Calculated properties

Task: estimate the HSE result for interstitial H near the interface of amorphous ZrO2 on amorphous Al2O3 (2.2 Å into the amorphous Al2O3 from interface 1, bonded to 1 O at charge +1, bonded to 1 Al at charge -1) (remark: one site in one model).
Answer: total spin magnetization in charge state -1 0.00 Bohr magnetons, shortest bond distance from the H atom, to a neighbouring Al, charge state -1 1.611 Å and atomic charge of H in the intrinsic atomic orbital basis, charge state -1 -0.23 e

Task: estimate the HSE result for a Ga dangling bond (backed by two As and one O) with added H near the interface of Al2O3 on Ga-terminated GaAs(001) (0.5 Å inside GaAs from interface 2, where its bottom cation-terminated (001) surface meets Al2O3) (remark: one site in one model).
Answer: total spin magnetization in charge state 0 0.00 Bohr magnetons

Q: What does HSE give for a C dangling bond with three Si neighbors and an added F atom near the polar 4H-SiC/SiO2 interface in model 3 (depth 0.9 Å in the 4H-SiC, SiO2 on C-face (000-1), interface 2) (remark: one site in one model)?
A: The total spin magnetization in charge state 0 is 0.00 Bohr magnetons, the shortest bond distance from the F atom, to a neighbouring C, charge state 0 is 1.427 Å and the atomic charge of F in the intrinsic atomic orbital basis, charge state 0 is -0.33 e.

Q: What does HSE give for extra Si atom at an interstitial site near the SiO2/Si3N4 interface (6.6 Å into the amorphous Si3N4 from interface 2, bonded to 4 N at charge +4, bonded to 1 H + 2 N + 1 Si at charge -2) (remark: one site in one model)?
A: The total spin magnetization in charge state -1 is 1 Bohr magnetons, the shortest bond distance from the Si atom, to a neighbouring N, charge state -1 is 1.702 Å, the atomic charge of Si in the intrinsic atomic orbital basis, charge state -1 is 0.74 e and the largest local magnetic moment by Hirshfeld analysis, on Si, charge state -1 is 0.52 Bohr magnetons.

Task: estimate the HSE result for interstitial H near the interface of HfO2 on In-terminated InP(001) (1.5 Å into the InP from interface 2, the lower cation-terminated (001) face of InP against HfO2, bonded to 1 P at charge +1, bonded to 1 P at charge -1) (remark: one site in one model).
Answer: total spin magnetization in charge state -1 0.00 Bohr magnetons, shortest bond distance from the H atom, to a neighbouring P, charge state -1 1.413 Å and atomic charge of H in the intrinsic atomic orbital basis, charge state -1 0.00 e

Task: estimate the HSE result for V_O near the SiO2/Si(001) interface, model 3 (a-SiO2 side, 2.7 Å from interface 1, site with 2 Si nearest neighbors) (remark: one site in one model).
Answer: total spin magnetization in charge state +1 1 Bohr magnetons, shortest Si···Si separation across the vacancy, charge state +1 4.76 Å and largest local magnetic moment by Hirshfeld analysis, on Si, charge state +1 0.43 Bohr magnetons

Q: What does HSE give for V_O–F complex near the a-HfO2/a-InGaZn4O7 interface (6.7 Å from interface 1 on the amorphous InGaZn4O7 side) (remark: one site in one model)?
A: The total spin magnetization in charge state +1 is 0.00 Bohr magnetons, the shortest bond distance from the F atom, to a neighbouring Ga, charge state +1 is 1.877 Å and the atomic charge of F in the intrinsic atomic orbital basis, charge state +1 is -0.55 e.

Q: What does HSE give for an O dangling bond (backed by one Si) with F in place of the O near the interface of SiO2 on Si0.75Ge0.25(110) strained to Si (5.8 Å from interface 1 on the amorphous SiO2 side) (remark: one site in one model)?
A: The total spin magnetization in charge state 0 is 0.00 Bohr magnetons, the shortest bond distance from the F atom, to a neighbouring Si, charge state 0 is 1.576 Å and the atomic charge of F in the intrinsic atomic orbital basis, charge state 0 is -0.54 e.

Task: estimate the HSE result for interstitial H near the interface of amorphous SiO2 on amorphous InGaZnO4 (model 2) (5.0 Å from interface 2 in a-SiO2, bonded to 1 O for q = +1 and to 1 Si for q = -1) (remark: one site in one model).
Answer: total spin magnetization in charge state 0 1 Bohr magnetons, shortest bond distance from the H atom, to a neighbouring Si, charge state 0 1.453 Å, atomic charge of H in the intrinsic atomic orbital basis, charge state 0 -0.16 e and largest local magnetic moment by Hirshfeld analysis, on O, charge state 0 0.80 Bohr magnetons

Task: estimate the HSE result for N_S point defect in suspended monolayer 2H-WS2 (remark: such sites, shapes and spins missed their lab check).
Answer: overall spin moment when the charge is +1 0.0 Bohr magnetons, separation between the N atom and its closest neighbour, W, for q = +1 1.98 Å, atomic charge of N by Bader partitioning, total charge +1 -1.25 e, overall spin moment when the charge is 0 1 Bohr magnetons, separation between the N atom and its closest neighbour, W, for q = 0 2.00 Å and atomic charge of N by Bader partitioning, total charge 0 -1.24 e

Task: estimate the HSE06-D3(BJ) on r2SCAN+rVV10 geometries result for atomic neon (one atom) on a freestanding monolayer h-BN nanosheet with a single B-site vacancy (transition-state structure for through-plane transport).
Answer: total magnetic moment 1 Bohr magnetons, size of the largest atomic moment that opposes the main one (in its PAW sphere) 0.66 μB, size of the largest atomic moment (in its PAW sphere) 0.66 μB and computed Γ-point energy gap Eg in a supercell with 71 sheet atoms 3.29 eV

Q: What does HSE give for aluminum ad-atom on a free-standing InSe sheet one layer thick (remark: the same atoms are lower as another defect; such sites, shapes and spins missed their lab check)?
A: The overall spin moment when the charge is +2 is 1 Bohr magnetons, the separation between the Al atom and its closest neighbour, Se, for q = +2 is 2.51 Å, the Al height above the top atomic layer in charge state +2 is 1.14 Å, the atomic charge of Al by Bader partitioning, total charge +2 is 1.53 e, the overall spin moment when the charge is +1 is 0.0 Bohr magnetons and the separation between the Al atom and its closest neighbour, Se, for q = +1 is 2.92 Å.

Task: estimate the HSE result for V_O–N complex near the a-HfO2/a-InGa3Zn2O8 interface (6.3 Å from interface 1 on the amorphous InGa3Zn2O8 side) (remark: one site in one model).
Answer: total spin magnetization in charge state 0 1 Bohr magnetons, shortest bond distance from the N atom, to a neighbouring Ga, charge state 0 1.905 Å, atomic charge of N in the intrinsic atomic orbital basis, charge state 0 -0.62 e and largest local magnetic moment by Hirshfeld analysis, on N, charge state 0 0.78 Bohr magnetons

Q: What does HSE give for Re substitution at Mo paired with a neighbouring H adatom, free-standing 2D 2H-MoS2 (remark: such sites, shapes and spins missed their lab check)?
A: The overall spin moment when the charge is +2 is 0.0 Bohr magnetons, the separation between the Re atom and its closest neighbour, S, for q = +2 is 2.34 Å, the atomic charge of Re by Bader partitioning, total charge +2 is 1.02 e, the separation between the H atom and its closest neighbour, S, for q = +2 is 1.35 Å, the H height above the top atomic layer in charge state +2 is 1.24 Å and the atomic charge of H by Bader partitioning, total charge +2 is 0.13 e.

Task: estimate the HSE result for H_i near the pseudomorphic Si0.5Ge0.5/Si(001) interface (0.0 Å into the Si from interface 1, bonded to 1 Ge + 1 Si at charge +1, bonded to 1 Si at charge -1) (remark: one site in one model).
Answer: total spin magnetization in charge state 0 1 Bohr magnetons, shortest bond distance from the H atom, to a neighbouring Si, charge state 0 1.569 Å, atomic charge of H in the intrinsic atomic orbital basis, charge state 0 -0.10 e and largest local magnetic moment by Hirshfeld analysis, on Ge, charge state 0 0.21 Bohr magnetons

Q: What does HSE give for an O vacancy near the interface of SiO2 on Si0.5Ge0.5(001) strained to Si (2.1 Å into the amorphous SiO2 from interface 2, at a site bonded to 2 Si) (remark: one site in one model; the defect moves or rebonds away from this site)?
A: The total spin magnetization in charge state +1 is 1 Bohr magnetons, the shortest Si···Si separation across the vacancy, charge state +1 is 4.29 Å and the largest local magnetic moment by Hirshfeld analysis, on Si, charge state +1 is 0.68 Bohr magnetons.

Q: What does HSE give for a Ga dangling bond (backed by three N) with added Cl near the interface of SiO2 on the polar faces of GaN (0.7 Å into the GaN from interface 1, the Ga face, (0001), of GaN against SiO2) (remark: one site in one model; the passivant also bonds to other atoms)?
A: The total spin magnetization in charge state +1 is 1 Bohr magnetons, the shortest bond distance from the Cl atom, to a neighbouring Ga, charge state +1 is 2.463 Å, the atomic charge of Cl in the intrinsic atomic orbital basis, charge state +1 is 0.13 e and the largest local magnetic moment by Hirshfeld analysis, on Cl, charge state +1 is 0.48 Bohr magnetons.

Q: What does HSE give for a Ge dangling bond back-bonded to three Ge atoms near the GeO2/Ge(001) interface (model 2) (2.3 Å from interface 1 on the Ge side) (remark: one site in one model)?
A: The total spin magnetization in charge state -1 is 0.00 Bohr magnetons, the shortest bond length of the Ge atom, to Ge, charge state -1 is 2.459 Å and the atomic charge of Ge in the intrinsic atomic orbital basis, charge state -1 is -0.16 e.

Q: What does HSE give for V_O–N complex near the a-Al2O3/a-InGaZn4O7 interface (0.2 Å from interface 2 on the amorphous InGaZn4O7 side) (remark: one site in one model)?
A: The total spin magnetization in charge state +1 is 0.00 Bohr magnetons, the shortest bond distance from the N atom, to a neighbouring O, charge state +1 is 1.561 Å and the atomic charge of N in the intrinsic atomic orbital basis, charge state +1 is -0.77 e.

Q: What does HSE give for As_Se defect in a free-standing 1T-ZrSe2 monolayer (remark: such sites, shapes and spins missed their lab check)?
A: The overall spin moment when the charge is +2 is 1 Bohr magnetons, the separation between the As atom and its closest neighbour, Se, for q = +2 is 2.49 Å, the atomic charge of As by Bader partitioning, total charge +2 is -0.36 e, the overall spin moment when the charge is +1 is 0.0 Bohr magnetons, the separation between the As atom and its closest neighbour, Se, for q = +1 is 2.54 Å and the atomic charge of As by Bader partitioning, total charge +1 is -0.65 e.

Task: estimate the HSE result for a vacant O site with 2 neighboring Hf exchanged for 2 Y near the boundary between an amorphous HfO2 film and the underlying amorphous InGaZnO4 (0.0 Å from interface 1 on the amorphous HfO2 side) (remark: one site in one model).
Answer: total spin magnetization in charge state 0 0.00 Bohr magnetons

Task: estimate the HSE result for oxygen vacancy near the a-Al2O3/a-InGa3Zn2O8 interface (interface 1, depth 2.4 Å into a-InGa3Zn2O8, CN(Ga) = 2, CN(Zn) = 2) (remark: one site in one model).
Answer: total spin magnetization in charge state +1 1 Bohr magnetons, min. Ga-Zn distance across vacancy (charge state +1) 2.77 Å and largest local magnetic moment by Hirshfeld analysis, on Ga, charge state +1 0.39 Bohr magnetons

Task: estimate the HSE result for Cu substituting for Ga, with H added, near the a-Al2O3/a-InGaZnO4 interface (1.9 Å from interface 1 on the amorphous InGaZnO4 side) (remark: one site in one model).
Answer: total spin magnetization in charge state 0 1 Bohr magnetons and largest local magnetic moment by Hirshfeld analysis, on Cu, charge state 0 0.72 Bohr magnetons

Task: estimate the HSE result for C_Se point defect in suspended monolayer 2H-WSe2 (remark: such sites, shapes and spins missed their lab check).
Answer: overall spin moment when the charge is -2 0.0 Bohr magnetons, separation between the C atom and its closest neighbour, W, for q = -2 2.01 Å and atomic charge of C by Bader partitioning, total charge -2 -1.22 e